Relaxed structures from a DFT study of S substituting for Ti at the coincidence interface of C54 TiSi2(001) with N-terminated TiN(111)

They can include metastable forms and reference structures, such as a clean host or a free molecule. Learned potentials proposed many of the starting structures, and made any amorphous part.

A periodic cell (N76SSi80Ti96), relaxed in r2SCAN with the first 59 atoms held:
253
Lattice="11.873 4.1324 0 2.3153 12.3972 0 0.3063 0.0938 21.0042" pbc="T T T"
Ti 1.578 0.713 17.341
Ti 7.681 5.336 17.333
Ti 9.275 7.725 17.336
Ti 6.421 7.929 17.324
Ti 3.5 8.15 17.324
Ti 5.175 10.5 17.3
Ti 6.746 12.921 17.267
Ti 6.043 2.951 17.36
Ti 3.167 3.127 17.389
Ti 10.599 5.1 17.385
Ti 4.798 5.538 17.368
Ti 1.856 5.755 17.435
Ti 12.162 7.48 17.368
Ti 10.864 10.109 17.398
Ti 7.993 10.312 17.367
Ti 2.295 10.737 17.427
Ti 12.488 12.507 17.434
Ti 9.603 12.75 17.401
Ti 11.27 15.127 17.386
N 4.554 2.164 18.408
N 10.671 6.753 18.432
N 7.794 7.007 18.414
N 2.052 7.411 18.446
N 1.678 2.338 18.463
N 6.182 4.607 18.523
N 6.521 9.55 18.486
N 5.36 12.186 18.52
N 9.073 4.479 18.644
N 9.327 9.389 18.632
N 3.772 9.729 18.599
N 10.901 11.841 18.568
N 8.017 12.063 18.587
N 9.78 14.42 18.577
N 14.333 16.489 18.624
N 12.162 9.112 18.674
N 12.675 14.261 18.685
N 3.288 4.793 19.037
N 4.884 7.175 19.005
Ti 4.228 11.303 19.947
Si 6.691 12.444 19.869
Si 4.202 8.616 19.964
Ti 9.151 11.1 19.983
Si 9.044 5.598 20.117
Ti 6.818 7.095 20.14
Ti 11.35 15.359 20.13
Si 1.913 1.937 20.195
Ti 4.386 2.995 20.168
Si 6.701 4.378 20.225
Si 4.327 5.831 20.167
Ti 11.506 7.205 20.189
Si 9.211 8.439 20.199
Si 6.61 9.917 20.213
Si 9.079 14.273 20.209
Si 11.72 4.642 20.271
Ti 1.909 7.104 20.342
Si 11.635 9.757 20.302
Si 11.436 12.152 20.262
Si 13.279 13.705 20.264
Si 2.072 4.324 20.4
Ti 2.801 9.043 1.193
Ti 7.595 9.039 1.246
Si 7.568 11.777 1.196
Ti 5.247 13.219 1.163
Ti 9.989 4.921 1.279
Ti 5.238 4.97 1.282
Si 7.697 6.331 1.347
Si 5.203 7.685 1.294
Si 5.216 10.546 1.271
Si 2.769 11.758 1.278
Ti 9.947 13.165 1.252
Si 12.36 14.644 1.342
Si 0.56 2.235 1.417
Si 5.266 2.215 1.357
Si 7.568 3.518 1.35
Si 2.896 3.575 1.399
Si 2.933 6.305 1.372
Si 9.957 7.637 1.383
Si 9.989 10.417 1.352
Ti 12.408 9.066 1.461
Si 12.287 11.735 1.524
Si 2.934 2.146 3.401
Si 5.281 3.526 3.422
Si 5.331 6.347 3.429
Si 7.659 7.64 3.435
Si 2.853 7.681 3.437
Ti 5.262 9.079 3.388
Si 2.931 10.45 3.412
Si 7.678 10.463 3.361
Si 5.196 11.826 3.384
Ti 7.635 13.153 3.384
Si 10.051 14.554 3.428
Ti 0.558 0.774 3.466
Si 9.989 3.546 3.483
Ti 2.922 4.93 3.537
Ti 7.652 4.909 3.488
Si 10.082 6.323 3.462
Si 12.4 7.637 3.534
Ti 10.065 9.036 3.5
Si 10.01 11.759 3.491
Ti 12.394 13.206 3.529
Si 12.473 10.458 3.608
Si 4.066 1.511 5.458
Ti 6.536 2.85 5.537
Si 11.132 5.419 5.536
Si 6.503 8.357 5.479
Si 4.05 9.739 5.53
Si 8.797 9.77 5.511
Ti 6.467 11.175 5.508
Ti 1.703 2.823 5.644
Si 4.166 4.029 5.584
Si 8.864 4.226 5.63
Si 6.371 5.524 5.618
Ti 8.869 6.936 5.638
Ti 4.133 7.041 5.572
Si 1.858 8.399 5.64
Si 11.344 8.438 5.627
Si 4.208 12.586 5.603
Si 8.774 12.56 5.606
Ti 13.556 15.188 5.588
Si 1.816 5.589 5.749
Si 11.132 13.811 5.672
Ti 11.237 11.032 5.787
Si 10.919 6.852 7.497
Si 6.429 9.655 7.49
Si 8.507 8.465 7.554
Si 11.19 4.083 7.694
Ti 6.414 7.011 7.685
Ti 8.794 11.003 7.699
Ti 4.015 11.172 7.652
Si 8.863 13.871 7.691
Si 6.658 4.307 7.806
Si 4.339 8.572 7.827
Si 12.996 11.358 7.753
Ti 11.154 15.213 7.803
Si 1.815 3.993 7.908
Si 4.278 4.019 7.928
Si 8.708 5.494 7.876
Si 3.454 6.316 7.895
Si 10.95 12.538 7.856
Si 13.452 13.96 7.884
Si 11.299 9.559 8.037
Si 6.364 11.979 8.004
Si 1.316 1.522 8.062
S 4.417 1.764 8.464
Si 9.508 9.334 9.531
Si 8.118 7.053 9.557
Si 3.306 9.741 9.567
Si 7.414 10.849 9.835
Ti 10.495 5.137 9.909
Ti 1.817 5.807 9.904
Ti 12.082 7.561 9.925
Si 5.769 8.181 9.851
Si 3.899 12.247 9.95
Ti 4.955 5.469 10.001
Ti 12.483 12.639 9.998
Ti 9.604 12.773 10.012
Ti 3.146 3.033 10.06
Si 11.192 15.18 10.281
N 6.537 9.559 10.789
N 12.006 4.195 11.02
N 3.304 4.843 11.034
N 10.678 6.754 11.115
N 4.974 7.239 11.11
N 1.953 7.448 11.107
N 10.97 11.863 11.135
N 8.07 11.95 11.092
N 1.637 2.498 11.192
N 9.085 4.319 11.19
N 6.159 4.636 11.231
N 12.29 9.165 11.159
N 9.407 9.393 11.249
N 5.116 12.222 11.203
N 12.509 14.24 11.204
N 9.794 14.432 11.171
N 4.472 2.248 11.3
N 7.829 7.004 11.25
N 3.582 9.799 11.272
Ti 9.234 6.038 12.326
Ti 3.345 6.526 12.277
Ti 10.816 8.42 12.334
Ti 12.302 10.838 12.318
Ti 6.557 11.329 12.34
Ti 8.148 13.721 12.29
Ti 2.998 1.478 12.368
Ti 7.468 3.709 12.379
Ti 4.648 3.916 12.378
Ti 1.831 4.149 12.402
Ti 12.097 5.853 12.362
Ti 6.33 6.276 12.407
Ti 7.914 8.677 12.372
Ti 4.966 8.876 12.396
Ti 2.078 9.059 12.368
Ti 9.528 11.07 12.37
Ti 3.687 11.466 12.443
Ti 12.793 15.807 12.433
Ti 11.088 13.449 12.506
N 6.037 2.947 13.621
N 10.571 5.109 13.621
N 7.688 5.33 13.624
N 4.761 5.57 13.619
N 1.892 5.795 13.624
N 12.17 7.521 13.624
N 9.284 7.719 13.607
N 6.392 7.947 13.6
N 3.495 8.148 13.61
N 10.878 10.106 13.639
N 7.992 10.336 13.581
N 5.118 10.539 13.608
N 9.589 12.73 13.632
N 6.722 12.947 13.6
N 1.531 0.764 13.661
N 3.149 3.175 13.657
N 2.233 10.732 13.669
N 12.488 12.484 13.656
N 11.253 15.125 13.662
Ti 4.545 2.232 14.84
Ti 7.756 6.985 14.843
Ti 6.5 9.588 14.845
Ti 8.129 11.974 14.827
Ti 5.228 12.201 14.834
Ti 1.649 2.449 14.897
Ti 11.914 4.164 14.918
Ti 9.048 4.382 14.864
Ti 6.158 4.602 14.909
Ti 3.29 4.844 14.92
Ti 10.653 6.773 14.873
Ti 4.902 7.211 14.85
Ti 2.014 7.408 14.91
Ti 12.273 9.175 14.886
Ti 9.384 9.402 14.858
Ti 3.62 9.83 14.872
Ti 11.007 11.777 14.936
Ti 12.637 14.162 14.911
Ti 9.757 14.393 14.883
N 6.634 11.256 16.05
N 3.051 1.494 16.083
N 7.562 3.654 16.12
N 4.657 3.884 16.131
N 1.789 4.107 16.139
N 12.054 5.824 16.119
N 9.177 6.048 16.118
N 6.264 6.256 16.115
N 10.776 8.461 16.111
N 7.884 8.658 16.082
N 5.016 8.853 16.08
N 9.491 11.062 16.146
N 3.758 11.463 16.129
N 8.249 13.674 16.08
N 3.395 6.478 16.15
N 2.127 9.081 16.155
N 12.388 10.832 16.169
N 11.12 13.453 16.157
N 12.759 15.824 16.154

A periodic cell (N76SSi80Ti96), relaxed in r2SCAN with the first 59 atoms held:
253
Lattice="11.873 4.1324 0 2.3153 12.3972 0 0.3063 0.0938 21.0042" pbc="T T T"
Ti 1.578 0.713 17.341
Ti 7.681 5.336 17.333
Ti 9.275 7.725 17.336
Ti 6.421 7.929 17.324
Ti 3.5 8.15 17.324
Ti 5.175 10.5 17.3
Ti 6.746 12.921 17.267
Ti 6.043 2.951 17.36
Ti 3.167 3.127 17.389
Ti 10.599 5.1 17.385
Ti 4.798 5.538 17.368
Ti 1.856 5.755 17.435
Ti 12.162 7.48 17.368
Ti 10.864 10.109 17.398
Ti 7.993 10.312 17.367
Ti 2.295 10.737 17.427
Ti 12.488 12.507 17.434
Ti 9.603 12.75 17.401
Ti 11.27 15.127 17.386
N 4.554 2.164 18.408
N 10.671 6.753 18.432
N 7.794 7.007 18.414
N 2.052 7.411 18.446
N 1.678 2.338 18.463
N 6.182 4.607 18.523
N 6.521 9.55 18.486
N 5.36 12.186 18.52
N 9.073 4.479 18.644
N 9.327 9.389 18.632
N 3.772 9.729 18.599
N 10.901 11.841 18.568
N 8.017 12.063 18.587
N 9.78 14.42 18.577
N 14.333 16.489 18.624
N 12.162 9.112 18.674
N 12.675 14.261 18.685
N 3.288 4.793 19.037
N 4.884 7.175 19.005
Ti 4.228 11.303 19.947
Si 6.691 12.444 19.869
Si 4.202 8.616 19.964
Ti 9.151 11.1 19.983
Si 9.044 5.598 20.117
Ti 6.818 7.095 20.14
Ti 11.35 15.359 20.13
Si 1.913 1.937 20.195
Ti 4.386 2.995 20.168
Si 6.701 4.378 20.225
Si 4.327 5.831 20.167
Ti 11.506 7.205 20.189
Si 9.211 8.439 20.199
Si 6.61 9.917 20.213
Si 9.079 14.273 20.209
Si 11.72 4.642 20.271
Ti 1.909 7.104 20.342
Si 11.635 9.757 20.302
Si 11.436 12.152 20.262
Si 13.279 13.705 20.264
Si 2.072 4.324 20.4
Ti 2.79 9.066 1.195
Si 7.556 11.822 1.228
Ti 5.243 13.255 1.184
Ti 9.977 4.947 1.278
Ti 5.229 4.985 1.317
Si 5.193 7.712 1.297
Ti 7.587 9.063 1.253
Si 9.97 10.437 1.344
Si 5.213 10.578 1.268
Si 2.756 11.779 1.271
Ti 9.935 13.197 1.278
Si 12.338 14.673 1.326
Si 0.557 2.26 1.418
Si 5.273 2.257 1.421
Si 7.55 3.534 1.375
Si 2.887 3.592 1.404
Si 2.923 6.325 1.365
Si 7.678 6.358 1.36
Si 9.938 7.647 1.385
Ti 12.39 9.084 1.464
Si 12.282 11.759 1.5
Si 9.917 3.561 3.442
Si 2.798 7.711 3.435
Si 7.582 7.668 3.45
Ti 5.215 9.123 3.391
Si 2.877 10.485 3.405
Si 7.642 10.494 3.367
Si 5.14 11.867 3.379
Ti 0.485 0.802 3.463
Si 2.893 2.223 3.453
Ti 7.579 4.947 3.504
Ti 2.845 4.976 3.523
Si 9.994 6.333 3.485
Si 5.237 6.398 3.467
Ti 9.998 9.068 3.487
Si 9.969 11.8 3.496
Ti 7.562 13.202 3.492
Ti 12.294 13.256 3.483
Si 9.943 14.617 3.509
Si 5.169 3.568 3.552
Si 12.304 7.665 3.554
Si 12.396 10.507 3.578
Si 6.44 8.451 5.514
Si 1.801 8.617 5.514
Si 4.013 9.826 5.533
Si 8.753 9.757 5.54
Ti 6.414 11.2 5.489
Si 3.94 1.464 5.583
Si 8.865 4.171 5.563
Si 1.566 5.5 5.647
Si 11.106 5.503 5.576
Si 6.335 5.662 5.614
Ti 4.017 7.122 5.639
Si 11.228 8.535 5.636
Si 8.837 12.529 5.625
Si 4.079 12.581 5.565
Ti 13.528 15.286 5.583
Ti 1.631 2.858 5.673
Si 3.978 4.336 5.718
Ti 8.768 6.923 5.688
Si 11.134 13.959 5.683
Ti 6.37 2.876 5.814
Ti 11.197 11.132 5.753
Si 10.882 7.042 7.444
Si 1.633 7.252 7.411
Si 6.372 9.807 7.531
Si 11.006 4.098 7.709
Ti 6.301 7.101 7.691
Si 8.45 8.47 7.666
Ti 8.771 10.985 7.712
Ti 3.974 11.256 7.676
Si 4.306 2.413 7.786
Si 5.745 4.559 7.767
Si 3.661 5.963 7.84
Si 4.293 8.668 7.844
Si 11.053 12.748 7.812
Si 2.026 3.969 7.89
Si 8.746 5.48 7.861
Si 6.389 12.262 7.924
Si 8.667 13.525 7.879
Si 13.332 14.045 7.87
Si 1.102 1.506 8.125
S 7.727 3.444 8.178
Si 11.427 10.357 8.35
Si 7.95 6.915 9.532
Si 9.665 9.281 9.513
Si 3.214 9.763 9.579
Ti 1.876 5.791 9.843
Si 7.404 10.856 9.823
Ti 12.096 7.596 9.871
Si 5.707 8.245 9.856
Ti 12.589 12.541 9.901
Ti 6.007 2.91 9.958
Ti 3.153 3.07 10.024
Ti 10.597 5.131 9.964
Ti 4.916 5.573 10.013
Si 3.932 12.245 9.977
Ti 9.688 12.558 10.009
Si 11.421 15.055 10.179
N 6.541 9.564 10.781
N 3.325 4.828 11.046
N 9.871 14.395 11.004
N 4.567 2.202 11.139
N 9.154 4.243 11.084
N 6.202 4.568 11.135
N 10.722 6.745 11.101
N 4.987 7.26 11.135
N 2.004 7.412 11.114
N 8.097 11.899 11.106
N 2.489 12.445 11.059
N 1.686 2.483 11.181
N 7.847 6.957 11.231
N 12.332 9.149 11.153
N 9.407 9.363 11.223
N 11.038 11.805 11.195
N 5.158 12.203 11.208
N 12.576 14.169 11.229
N 3.608 9.797 11.278
Ti 3.085 1.488 12.325
Ti 7.558 3.667 12.33
Ti 9.261 6.015 12.318
Ti 3.363 6.501 12.284
Ti 10.838 8.395 12.316
Ti 7.931 8.634 12.348
Ti 12.342 10.805 12.32
Ti 6.588 11.304 12.345
Ti 8.217 13.651 12.315
Ti 4.673 3.907 12.4
Ti 1.859 4.135 12.377
Ti 12.148 5.855 12.361
Ti 6.337 6.207 12.386
Ti 4.981 8.866 12.413
Ti 2.102 9.034 12.354
Ti 9.546 11.014 12.385
Ti 12.827 15.799 12.439
Ti 3.722 11.463 12.459
Ti 11.104 13.422 12.468
N 1.572 0.76 13.648
N 6.071 2.925 13.597
N 3.182 3.153 13.635
N 10.6 5.095 13.607
N 7.715 5.297 13.605
N 4.789 5.549 13.617
N 1.915 5.774 13.63
N 12.197 7.513 13.618
N 9.302 7.696 13.588
N 6.414 7.918 13.591
N 3.514 8.132 13.616
N 10.903 10.085 13.638
N 8.005 10.304 13.579
N 5.139 10.524 13.617
N 9.61 12.707 13.628
N 6.748 12.935 13.597
N 11.273 15.108 13.645
N 2.256 10.713 13.669
N 12.503 12.473 13.65
Ti 4.567 2.219 14.845
Ti 7.777 6.967 14.833
Ti 4.923 7.184 14.846
Ti 8.145 11.962 14.826
Ti 5.246 12.186 14.838
Ti 1.676 2.435 14.881
Ti 11.924 4.154 14.918
Ti 9.073 4.367 14.867
Ti 6.189 4.581 14.898
Ti 3.315 4.824 14.904
Ti 10.668 6.752 14.862
Ti 2.031 7.4 14.918
Ti 12.284 9.163 14.886
Ti 9.397 9.382 14.851
Ti 6.521 9.579 14.85
Ti 3.635 9.817 14.879
Ti 11.014 11.774 14.927
Ti 12.651 14.157 14.91
Ti 9.769 14.386 14.877
N 3.063 1.49 16.079
N 7.576 3.645 16.12
N 4.673 3.876 16.123
N 1.799 4.101 16.137
N 12.067 5.821 16.115
N 9.186 6.04 16.115
N 6.277 6.244 16.11
N 3.402 6.469 16.148
N 10.785 8.451 16.108
N 7.893 8.644 16.078
N 5.025 8.841 16.077
N 9.499 11.051 16.143
N 6.645 11.247 16.051
N 3.768 11.461 16.127
N 8.262 13.666 16.078
N 2.132 9.075 16.155
N 12.393 10.828 16.165
N 11.128 13.449 16.155
N 12.769 15.818 16.155

A slab (N76SSi80Ti96), relaxed in r2SCAN with the first 59 atoms held:
253
Lattice="11.873 4.1324 0 2.3153 12.3972 0 0 0 33.91" pbc="T T F"
Ti 6.746 12.921 12.448
Ti 1.578 0.713 12.522
Ti 6.043 2.951 12.542
Ti 7.681 5.336 12.515
Ti 4.798 5.538 12.549
Ti 12.162 7.48 12.549
Ti 9.275 7.725 12.517
Ti 6.421 7.929 12.505
Ti 3.5 8.15 12.505
Ti 7.993 10.312 12.549
Ti 5.175 10.5 12.481
Ti 3.167 3.127 12.57
Ti 10.599 5.1 12.567
Ti 1.856 5.755 12.616
Ti 10.864 10.109 12.579
Ti 2.295 10.737 12.608
Ti 12.488 12.507 12.615
Ti 9.603 12.75 12.583
Ti 11.27 15.127 12.567
N 4.554 2.164 13.589
N 1.678 2.338 13.645
N 10.671 6.753 13.614
N 7.794 7.007 13.595
N 2.052 7.411 13.627
N 6.182 4.607 13.705
N 6.521 9.55 13.667
N 10.901 11.841 13.749
N 5.36 12.186 13.702
N 9.073 4.479 13.825
N 9.327 9.389 13.814
N 3.772 9.729 13.78
N 8.017 12.063 13.768
N 2.46 12.357 13.805
N 9.78 14.42 13.758
N 12.162 9.112 13.855
N 12.675 14.261 13.866
N 3.288 4.793 14.218
N 4.884 7.175 14.187
Si 6.691 12.444 15.05
Si 4.202 8.616 15.145
Ti 4.228 11.303 15.128
Ti 9.151 11.1 15.164
Ti 4.386 2.995 15.349
Si 9.044 5.598 15.298
Si 4.327 5.831 15.348
Ti 6.818 7.095 15.321
Ti 11.35 15.359 15.311
Si 1.913 1.937 15.376
Si 6.701 4.378 15.406
Ti 11.506 7.205 15.37
Si 9.211 8.439 15.38
Si 6.61 9.917 15.395
Si 11.436 12.152 15.444
Si 13.279 13.705 15.445
Si 9.079 14.273 15.39
Si 11.72 4.642 15.452
Ti 1.909 7.104 15.523
Si 11.635 9.757 15.483
Si 2.072 4.324 15.581
N 0.057 0.026 6.519
N 4.558 2.206 6.512
N 1.672 2.425 6.52
N 9.057 4.37 6.523
N 6.173 4.591 6.523
N 3.288 4.813 6.53
N 10.67 6.77 6.522
N 7.788 6.981 6.512
N 4.9 7.196 6.518
N 2.019 7.417 6.542
N 12.283 9.168 6.538
N 9.408 9.379 6.518
N 6.522 9.592 6.504
N 3.632 9.807 6.517
N 11.026 11.769 6.539
N 8.145 11.99 6.509
N 5.254 12.208 6.5
N 12.634 14.158 6.536
N 9.763 14.379 6.526
Ti 3.053 1.477 7.331
Ti 12.047 5.822 7.349
Ti 9.166 6.039 7.343
Ti 6.284 6.261 7.342
Ti 7.902 8.651 7.332
Ti 5.017 8.867 7.333
Ti 9.516 11.044 7.348
Ti 6.636 11.263 7.318
Ti 3.754 11.476 7.332
Ti 8.251 13.658 7.337
Ti 7.55 3.651 7.351
Ti 4.667 3.87 7.351
Ti 1.787 4.086 7.361
Ti 3.4 6.478 7.363
Ti 10.783 8.431 7.354
Ti 2.137 9.083 7.37
Ti 12.395 10.827 7.383
Ti 11.133 13.433 7.368
Ti 12.748 15.825 7.355
N 1.559 0.751 8.874
N 6.064 2.924 8.876
N 3.172 3.152 8.881
N 10.56 5.099 8.886
N 7.687 5.312 8.88
N 4.786 5.532 8.894
N 1.904 5.752 8.906
N 12.167 7.501 8.886
N 9.288 7.712 8.881
N 6.401 7.917 8.867
N 3.519 8.138 8.885
N 10.9 10.106 8.91
N 8.028 10.32 8.868
N 5.136 10.54 8.858
N 2.256 10.748 8.89
N 12.513 12.495 8.912
N 9.646 12.714 8.891
N 6.759 12.938 8.865
N 11.266 15.103 8.901
Ti 4.561 2.233 10.02
Ti 1.672 2.425 10.042
Ti 9.067 4.372 10.035
Ti 10.677 6.762 10.038
Ti 7.778 6.968 10.024
Ti 4.897 7.191 10.023
Ti 9.405 9.376 10.03
Ti 6.518 9.589 10.017
Ti 3.638 9.8 10.036
Ti 8.146 11.988 10.008
Ti 5.249 12.2 9.986
Ti 9.764 14.391 10.037
Ti 6.174 4.596 10.07
Ti 3.294 4.816 10.069
Ti 2.022 7.401 10.095
Ti 12.289 9.165 10.065
Ti 11.026 11.773 10.092
Ti 2.378 12.409 10.06
Ti 12.65 14.152 10.068
N 6.644 11.252 11.228
N 3.058 1.486 11.259
N 7.57 3.651 11.299
N 4.665 3.881 11.309
N 1.793 4.09 11.32
N 12.067 5.813 11.29
N 9.186 6.041 11.294
N 6.273 6.253 11.291
N 3.397 6.466 11.327
N 10.784 8.451 11.298
N 7.893 8.651 11.267
N 5.026 8.847 11.255
N 2.135 9.081 11.327
N 9.499 11.059 11.322
N 3.772 11.46 11.295
N 11.129 13.45 11.332
N 8.259 13.67 11.263
N 12.772 15.82 11.328
N 12.389 10.828 11.353
Ti 3.096 9.136 17.378
Ti 7.899 9.154 17.423
Si 3.06 11.841 17.437
Si 7.862 11.91 17.405
Ti 5.541 13.339 17.389
Ti 10.286 5.031 17.453
Ti 5.527 5.076 17.514
Si 3.236 6.418 17.541
Si 7.987 6.452 17.548
Si 5.496 7.81 17.499
Si 10.292 10.532 17.525
Si 5.514 10.65 17.454
Ti 10.242 13.291 17.46
Si 12.644 14.755 17.521
Si 5.582 2.331 17.599
Si 0.862 2.361 17.593
Si 3.188 3.644 17.59
Si 7.852 3.63 17.558
Si 10.259 7.748 17.565
Ti 12.713 9.175 17.665
Si 12.58 11.849 17.698
Si 7.966 10.571 19.531
Ti 0.807 0.854 19.587
Si 10.197 3.67 19.637
Si 10.342 6.411 19.623
Si 7.884 7.784 19.616
Ti 5.543 9.219 19.616
Si 3.198 10.539 19.575
Si 5.462 11.929 19.559
Si 3.211 2.279 19.739
Si 0.83 3.587 19.748
Si 5.451 3.628 19.72
Ti 3.18 5.048 19.668
Ti 7.886 5.055 19.692
Si 5.539 6.521 19.699
Si 3.172 7.767 19.654
Ti 10.31 9.173 19.672
Si 10.229 11.899 19.66
Ti 7.845 13.277 19.668
Ti 12.629 13.343 19.688
Si 10.227 14.709 19.7
Si 12.755 10.595 19.782
Ti 6.787 11.175 21.641
Si 11.447 5.523 21.684
Ti 9.146 7.114 21.732
Si 6.82 8.537 21.748
Si 11.565 8.629 21.741
Si 2.155 8.658 21.681
Si 4.252 12.567 21.694
Ti 13.78 15.331 21.714
Si 9.128 4.396 21.816
Si 2.009 5.471 21.838
Si 6.636 5.781 21.814
Si 9.092 9.853 21.831
Si 4.358 9.973 21.802
Si 9.068 12.602 21.847
Si 11.392 14.008 21.836
Ti 6.66 3.028 21.929
Si 4.366 4.564 21.873
Ti 11.468 11.282 21.867
Si 6.496 13.686 21.851
Ti 1.934 2.887 22.026
Ti 4.329 7.179 22.075
Si 4.234 2.865 23.534
Si 11.232 7.027 23.521
Si 1.752 7.187 23.494
Si 11.609 4.138 23.891
Si 6.943 4.725 23.93
Si 9.042 5.745 23.922
Si 9.165 8.509 23.889
Si 7.074 9.852 23.931
Si 11.58 9.896 23.932
Ti 5.288 11.905 23.853
Si 9.175 13.847 23.919
Ti 6.841 7.268 23.977
Si 4.874 9.074 23.985
Si 1.878 9.902 23.966
Si 11.405 12.729 24.01
Ti 11.431 15.429 24.02
Ti 9.175 11.243 24.125
Ti 2.631 4.803 24.254
Si 4.867 5.822 24.832
Si 1.095 2.85 25.199
Ti 3.186 7.851 25.383
Si 7.387 13.082 25.358
Ti 5.888 3.22 25.476
Si 3.768 10.333 25.596
Si 3.538 12.767 25.688
Ti 10.683 5.483 25.817
Ti 10.892 8.541 25.792
Si 8.668 7.156 25.936
Si 8.512 9.616 26.158
Si 12.661 12.461 26.228
Ti 10.352 13.553 26.172
Ti 13.257 15.008 26.25
Si 8.731 3.857 26.444
Si 10.733 10.959 26.408
Si 8.537 11.801 26.988
S 7.052 2.989 27.564
